Simulation summary

Q: What does r2SCAN meta-GGA give for tetragonal Ge1 Ir1 Rh1 Ti1 (#119)?
A: The principal EFG component V<sub>zz</sub> at the Ir site is -0.12 ×10²¹ V/m², the η of the EFG at Ir is 0.00, the Ir quadrupolar coupling constant C<sub>Q</sub> (absolute value) is 2.29 MHz and the highest ν<sub>NQR</sub>(Ir) is 1.15 MHz.

Task: estimate the r2SCAN+rVV10 with HSE06 band edges result for Mn on Sb's site in BiSb3Te6 (Cm) (site 2a at 0.19 0 0.4, in the growth that favours it most) (remark: further charges may be stable).
Answer: defect formation energy at the valence band maximum (q = -1) 0.47 eV

Q: What does r2SCAN meta-GGA give for cubic Ca3 Ga2 O12 Si3 (#230) (at a temperature of 600 K)?
A: The median free path of the heat carriers is 25 nm, the κ-weighted median phonon speed is 4.5 km/s and the median relaxation time of heat-carrying phonons is 5.5 ps.

Q: What does HSE06 with a spin-orbit shift give for ZrSe2 on BiITe?
A: The calculated band gap E<sub>g</sub> of BiITe is 0.974 eV and the calculated band gap E<sub>g</sub> of ZrSe<sub>2</sub> is 1.075 eV.

Q: What does r2SCAN with HSE06 band edges give for a Cu interstitial defect (Cu<sub>i</sub>) in β-BeO (remark: further charges may be stable)?
A: The ε(3+/2+) − E<sub>v</sub> is 0.33 eV.

Q: What does r2SCAN meta-GGA give for orthorhombic Al10 Cr2 Mg1 (#63)?
A: The T<sub>C</sub> is 596 K, the mean-field estimate of the ordering temperature is 815 K, the Weiss constant θ is 815 K, the spin stiffness D is 586 meV Å² and the exchange stiffness constant A<sub>ex</sub> is 5.7 pJ/m.

Task: estimate the r2SCAN+rVV10 result for the interface between Au(111) and SiO<sub>2</sub>(0001) (quartz structure).
Answer: interfacial separation 3.10 Å

Q: What does r2SCAN meta-GGA give for monoclinic Au1 Pd1 Se4 (#10)?
A: The energy of the lowest-lying plasmon is 18.69 eV and the bandwidth of hyperbolic dispersion is 0.00 eV.

Task: estimate the HSE06 hybrid DFT result for AgInSe<sub>2</sub>(101) grown on ZnSnAs<sub>2</sub>(101), fit 2 (remark: this method missed its lab check).
Answer: E<sub>v</sub>(AgInSe<sub>2</sub>) - E<sub>v</sub>(ZnSnAs<sub>2</sub>) -0.29 eV and E<sub>c</sub>(AgInSe<sub>2</sub>) - E<sub>c</sub>(ZnSnAs<sub>2</sub>) -0.06 eV

Task: estimate the r2SCAN meta-GGA result for the Mössbauer hyperfine parameters of 197Au in orthorhombic Au1 Sc2 Zn3 (#69).
Answer: quadrupole splitting (QS) at the Au site 3.96 mm/s, principal EFG component V<sub>zz</sub> at the Au site 37.3 ×10²¹ V/m² and η of the EFG at Au 0.03

Q: What does r2SCAN with HSE06 band edges give for Hf at the La position (HfLa) in triclinic La4 O12 Zr3 (#1) (Wyckoff site 1a, (x, y, z) = (0.56, 0.09, 0.26), atomic chemical potentials minimizing the defect formation energy)?
A: The formation energy (E<sub>F</sub> = E<sub>g</sub>/2) is -0.97 eV.

Q: What does r2SCAN meta-GGA give for monoclinic Li<sub>2</sub>SeO<sub>4</sub>·H<sub>2</sub>O (#4)?
A: The root mean square displacement (RMSD) of Li along the crystallographic a axis at 298 K is 0.139 Å, the square root of the b-axis mean-square displacement of Li at 298 K is 0.127 Å, the rms thermal displacement of Li atoms parallel to c at 298 K is 0.127 Å, the root mean square displacement (RMSD) of H along the crystallographic a axis at 298 K is 0.205 Å, the square root of the b-axis mean-square displacement of H at 298 K is 0.266 Å and the rms thermal displacement of H atoms parallel to c at 298 K is 0.213 Å.

Task: estimate the HSE06 with a spin-orbit shift result for WS2 on BiTeBr.
Answer: calculated band gap E<sub>g</sub> of BiTeBr 1.226 eV and calculated band gap E<sub>g</sub> of WS<sub>2</sub> 2.044 eV

Q: What does r2SCAN meta-GGA give for the Mössbauer hyperfine parameters of 189Os in monoclinic Na1 O6 Os1 Pb2 (#14)?
A: The signed quadrupole coupling constant (QCC) of Os is -3.27 mm/s, the principal EFG component V<sub>zz</sub> at the Os site is -4.59 ×10²¹ V/m² and the η of the EFG at Os is 0.94.

Task: estimate the r2SCAN with HSE06 band edges result for a native Os interstitial (Os<sub>i</sub>) in hexagonal H13 Li1 Mg4 Os2 (#194) (remark: further charges may be stable).
Answer: ε(0/2−) − E<sub>v</sub> 2.87 eV and E<sub>c</sub> − ε(0/2−) 1.72 eV

Q: What does r2SCAN+rVV10 with HSE06 band edges give for the BaNb<sub>7</sub>O<sub>9</sub>(001)/rhombohedral GeTe(11-20) interface (remark: this method failed a lab check: a barrier's change between two metals on one substrate)?
A: The φ<sub>Bn</sub> is 0.27 eV and the φ<sub>Bp</sub> is 0.33 eV.

Q: What does r2SCAN + spin-orbit coupling give for orthorhombic B7 W1 Y3 (#63) (remark: The undoped crystal's own electrons and holes change the coefficient by 10 μV/K or more up to 10²¹ per cm³ at 300 K, up to 10²¹ at 600 K and up to 10²¹ at 900 K, and the second set's often at heavier doping and lower temperature too. Those values, of which some even have their sign reversed, hang on the overlap, and on giving electrons and holes the same relaxation time. r2SCAN can close a real gap. HSE06 gives these bands no gap)?
A: The Seebeck coefficient S<sub>c</sub> of the undoped material at 600 K is -6 uV/K.

Q: What does r2SCAN with HSE06 band edges give for W at the Ta position (WTa) in tetragonal Ba<sub>2</sub>YTaO<sub>6</sub> (at the chemical potential limit most favorable to the defect) (remark: further charges may be stable)?
A: The defect formation energy at the valence band maximum (q = +1) is -3.70 eV, the defect formation energy at the valence band maximum (q = 0) is 0.34 eV, the defect formation energy at the valence band maximum (q = -1) is 4.78 eV and the defect formation energy at the valence band maximum (q = -2) is 9.63 eV.

Q: What does r2SCAN with HSE06 band edges give for vanadium at the Ti position in orthorhombic Ca2 O4 Ti1 (#62) (at the chemical potential limit most favorable to the defect)?
A: The defect formation energy at the valence band maximum (q = 0) is 0.06 eV.

Task: estimate the r2SCAN + spin-orbit coupling result for tetragonal Ba6 Hf5 S16 (#139) (remark: The undoped crystal's own electrons and holes change the coefficient by 10 μV/K or more up to 10¹⁹ per cm³ at 900 K, and the second set's often at heavier doping and lower temperature too. Those values, of which some even have their sign reversed, hang on the gap, and on giving electrons and holes the same relaxation time. r2SCAN usually makes a gap too narrow. HSE06 gives these bands a gap of 1.32 eV).
Answer: Seebeck coefficient S<sub>c</sub> of the undoped material at 600 K 632 uV/K

Task: estimate the r2SCAN+rVV10 result for rhombohedral Ba8 I4 Pt1 S3 (#166).
Answer: calculated electronic band gap 0.0 eV

Task: estimate the G0W0 from PBE result for tetragonal Fe1 Ga3 (#136) (at the r2SCAN geometry).
Answer: calculated direct gap E<sub>g</sub>^dir 0.74 eV

Q: What does r2SCAN meta-GGA give for orthorhombic Au4 La1 Sr1 (#71)?
A: The η of the EFG at La is 0.18.

Task: estimate the r2SCAN with HSE06 band edges result for O at the N position (ON) in triclinic Mg4 N4 Zr1 (#2) (most favourable growth environment for this defect, position 2i, (x, y, z) = (0.35, 0.34, 0.49)) (remark: further charges may be stable).
Answer: defect formation energy at the valence band maximum (q = 0) 0.60 eV